Simulation summary

Q: What does r2SCAN+rVV10 give for ZB AlN containing 4.17% zinc and 4.17% titanium (cation basis) (stress-free, one quasi-random Al44Zn2Ti2N48 cell)?
A: The effective coordination number of N is 4.0 and the mean bond length of N is 1.895 Å.

Q: What does r2SCAN+rVV10 give for layered hexagonal (held flat) Al0.75Sc0.25N with La on 8.33% of the cation sites (clamped to the wurtzite phase's (0001) plane at +2% biaxial strain, one quasi-random Al32Sc12La4N48 cell)?
A: The effective coordination number of N is 3.5 and the mean bond length of N is 1.941 Å.

Task: estimate the r2SCAN+rVV10 result for wurtzite Al0.67Sc0.33N with Mg on 2.08% of the cation sites and O on 2.08% of the anion sites (stress-free, one quasi-random Al31Sc16MgN47O cell).
Answer: effective coordination number of N 3.8, mean bond length of N 1.947 Å, effective coordination number of O 3.6 and mean bond length of O 1.985 Å

Task: estimate the r2SCAN+rVV10 result for wurtzite GaN with Zn on 16.7% of the cation sites and Si on 16.7% of the cation sites ((0001) film at 0% biaxial strain, one quasi-random Ga32Zn8Si8N48 cell).
Answer: effective coordination number of N 3.7 and mean bond length of N 1.901 Å

Q: What does r2SCAN+rVV10 give for zb-Ga0.75Sc0.25N:Gd with Gd on 12.5% of cation sites (stress-free, one quasi-random Ga30Sc12Gd6N48 cell)?
A: The effective coordination number of N is 3.8 and the mean bond length of N is 2.012 Å.

Task: estimate the r2SCAN+rVV10 result for wurtzite GaN with 12.5% Li and 25% Ti on the cation sublattice (stress-free, one quasi-random Ga30Ti12Li6N48 cell).
Answer: effective coordination number of N 3.9 and mean bond length of N 1.948 Å

Task: estimate the r2SCAN+rVV10 result for the rock-salt phase of Al0.67Sc0.33N containing 4.17 at.% Ca (cation basis) and 4.17 at.% O (anion basis) (stress-free, one quasi-random Al30Sc16Ca2N46O2 cell).
Answer: effective coordination number of N 5.7, mean bond length of N 2.104 Å, effective coordination number of O 4.8 and mean bond length of O 2.102 Å

Task: estimate the r2SCAN+rVV10 result for wurtzite AlN with 4.17% Ca and 4.17% Ti on the cation sublattice (stress-free, one quasi-random Al44Ca2Ti2N48 cell).
Answer: effective coordination number of N 3.9 and mean bond length of N 1.897 Å

Task: estimate the r2SCAN+rVV10 result for wurtzite-type Al0.75Sc0.25N containing Si at 6.25% of cation sites and charge-balancing cation vacancies at 2.08% of cation sites ((0001) film at -1% biaxial strain, one quasi-random Al32Sc12Si3N48 cell).
Answer: effective coordination number of N 3.6 and mean bond length of N 1.904 Å

Q: What does r2SCAN+rVV10 give for AlN:Zn,Hf (4.17 and 4.17 cat%, respectively), layered hexagonal structure with the layers fixed flat (stress-free, one quasi-random Al44Zn2Hf2N48 cell)?
A: The effective coordination number of N is 4.6 and the mean bond length of N is 1.956 Å.

Q: What does r2SCAN+rVV10 give for Ga-substituted wurtzite Al0.67Sc0.33N (16.7% cation-site substitution) ((0001) film at -3% biaxial strain, one quasi-random Al24Sc16Ga8N48 cell)?
A: The effective coordination number of N is 3.8 and the mean bond length of N is 1.933 Å.

Q: What does r2SCAN+rVV10 give for wurtzite GaN with 16.7% Zn and 16.7% Si on the cation sublattice (stress-free, one quasi-random Ga32Zn8Si8N48 cell)?
A: The effective coordination number of N is 3.7 and the mean bond length of N is 1.901 Å.

Q: What does r2SCAN+rVV10 give for Al0.75Sc0.25N with 16.7% cation-site Ga doping in the layered-hexagonal (h-BN-type) phase, layers held planar (clamped to the wurtzite phase's (0001) plane at -1% biaxial strain, one quasi-random Al28Sc12Ga8N48 cell)?
A: The effective coordination number of N is 3.2 and the mean bond length of N is 1.853 Å.

Task: estimate the r2SCAN+rVV10 result for wurtzite AlN with 12.5% Mg and 4.17% W on the cation sublattice (stress-free, one quasi-random Al40Mg6W2N48 cell).
Answer: effective coordination number of N 3.8 and mean bond length of N 1.902 Å

Q: What does r2SCAN+rVV10 give for AlN:Zn,Zr (16.7 and 16.7 cat%, respectively), layered hexagonal structure with the layers fixed flat (stress-free, one quasi-random Al32Zn8Zr8N48 cell)?
A: The effective coordination number of N is 4.3 and the mean bond length of N is 1.992 Å.

Q: What does r2SCAN+rVV10 give for Ca/Zr co-doped rocksalt GaN with 16.7% Ca and 16.7% Zr on the cation sites (stress-free, one quasi-random Ga32Ca8Zr8N48 cell)?
A: The effective coordination number of N is 4.1 and the mean bond length of N is 2.082 Å.

Q: What does r2SCAN+rVV10 give for Y-substituted wurtzite Al0.75Sc0.25N (8.33% cation-site substitution) ((0001) film at -1% biaxial strain, one quasi-random Al32Sc12Y4N48 cell)?
A: The effective coordination number of N is 3.7 and the mean bond length of N is 1.943 Å.

Q: What does r2SCAN+rVV10 give for wurtzite-type Al0.75Sc0.25N containing Zr at 6.25% of cation sites and charge-balancing cation vacancies at 2.08% of cation sites (stress-free, one quasi-random Al32Sc12Zr3N48 cell)?
A: The effective coordination number of N is 3.7 and the mean bond length of N is 1.943 Å.

Task: estimate the r2SCAN+rVV10 result for wurtzite Al0.75Sc0.25N with Ca on 6.25% of the cation sites and compensating vacancies on 2.08% of the N sites (stress-free, one quasi-random Al33Sc12Ca3N47 cell).
Answer: effective coordination number of N 3.7 and mean bond length of N 1.937 Å

Task: estimate the r2SCAN+rVV10 result for wurtzite Al0.67Sc0.33N with Zn on 12.5% of the cation sites and compensating vacancies on 4.17% of the N sites (stress-free, one quasi-random Al26Sc16Zn6N46 cell).
Answer: effective coordination number of N 3.8 and mean bond length of N 1.952 Å

Task: estimate the r2SCAN+rVV10 result for Al0.75Sc0.25N with 16.7% cation-site Y doping in the layered-hexagonal (h-BN-type) phase, layers held planar (clamped to the wurtzite phase's (0001) plane at +1% biaxial strain, one quasi-random Al28Sc12Y8N48 cell).
Answer: effective coordination number of N 3.6 and mean bond length of N 1.963 Å

Q: What does r2SCAN+rVV10 give for GaN:Mg,Ti (8.33 and 8.33 cat%, respectively), layered hexagonal structure with the layers fixed flat (stress-free, one quasi-random Ga40Mg4Ti4N48 cell)?
A: The effective coordination number of N is 3.8 and the mean bond length of N is 1.966 Å.

Q: What does r2SCAN+rVV10 give for wurtzite AlN with Ca on 8.33% of the cation sites and Zr on 8.33% of the cation sites (stress-free, one quasi-random Al40Ca4Zr4N48 cell)?
A: The effective coordination number of N is 3.7 and the mean bond length of N is 1.918 Å.

Q: What does r2SCAN+rVV10 give for wurtzite GaN with Mg on 16.7% of the cation sites and Zr on 16.7% of the cation sites ((0001) film at 0% biaxial strain, one quasi-random Ga32Mg8Zr8N48 cell)?
A: The effective coordination number of N is 3.9 and the mean bond length of N is 1.988 Å.

Task: estimate the r2SCAN+rVV10 result for NaCl-type Ga0.75Sc0.25N with Lu substituting 2.08% of the cations (stress-free, one quasi-random Ga35Sc12LuN48 cell).
Answer: effective coordination number of N 5.9 and mean bond length of N 2.145 Å

Q: What does r2SCAN+rVV10 give for Ca/V co-doped rocksalt AlN with 33.3% Ca and 16.7% V on the cation sites (stress-free, one quasi-random Al24Ca16V8N48 cell)?
A: The effective coordination number of N is 3.4 and the mean bond length of N is 1.979 Å.

Task: estimate the r2SCAN+rVV10 result for cubic zinc-blende Al0.75Sc0.25N with Si substituted on 18.8% of the cation sites and 6.25% of the cation sites left vacant for charge compensation (stress-free, one quasi-random Al24Sc12Si9N48 cell).
Answer: effective coordination number of N 3.3 and mean bond length of N 1.874 Å

Q: What does r2SCAN+rVV10 give for zinc blende GaN with Ca on 8.33% of the cation sites and Si on 8.33% of the cation sites (stress-free, one quasi-random Ga40Ca4Si4N48 cell)?
A: The effective coordination number of N is 3.7 and the mean bond length of N is 1.929 Å.

Task: estimate the r2SCAN+rVV10 result for zb-Ga0.75Sc0.25N:Gd with Gd on 2.08% of cation sites (stress-free, one quasi-random Ga35Sc12GdN48 cell).
Answer: effective coordination number of N 3.9 and mean bond length of N 1.985 Å

Task: estimate the r2SCAN+rVV10 result for Al0.75Sc0.25N with 50% cation-site Ga doping in the layered-hexagonal (h-BN-type) phase, layers held planar (stress-free, one quasi-random Ga24Sc12Al12N48 cell).
Answer: effective coordination number of N 4.2 and mean bond length of N 2.012 Å

Q: What does r2SCAN+rVV10 give for wurtzite AlN with 8.33% Zn and 8.33% Zr on the cation sublattice ((0001) film at +3% biaxial strain, one quasi-random Al40Zn4Zr4N48 cell)?
A: The effective coordination number of N is 3.9 and the mean bond length of N is 1.940 Å.

Q: What does r2SCAN+rVV10 give for rock-salt Al0.67Sc0.33N with 6.25% of the cations replaced by Ca and 2.08% of the N atoms removed for charge neutrality (stress-free, one quasi-random Al29Sc16Ca3N47 cell)?
A: The effective coordination number of N is 5.5 and the mean bond length of N is 2.103 Å.